DFT results

| crystal | space group | method | result |
|---|---|---|---|
| BaLa<sub>2</sub>In<sub>2</sub>S<sub>7</sub> | Pbam | rVV10 | volume per atom 25 A^3/atom |
| h-lutetium manganite | P6<sub>3</sub>cm | B3LYP | elastic modulus C<sub>33</sub> 344 GPa; elastic modulus C<sub>44</sub> 107 GPa; elastic modulus C<sub>66</sub> 62.5 GPa |
| spinel-type potassium cadmium cyanide | - | optB88-vdW | B<sub>0</sub> 18 GPa |
| samarium orthochromite | Pnma | BEEF-vdW | v<sub>L</sub> 6.41 km s⁻¹; transverse speed of sound 3.54 km s⁻¹; Debye temp. 516 K |